First-principles data

At the HSE06@PBE level, a (110) slab of MgO (#216) (4.9 Å thick) shows a CBM depth below vacuum of 2.53 eV. Experiment gives MgO (Fm-3m) an electron affinity of 1 eV.
According to PBEsol, a Pb dopant on a Na site (Pb_Na) in cubic antiperovskite Na3OCl (1/24 substitution) has a substitutional energy of 2.76 eV.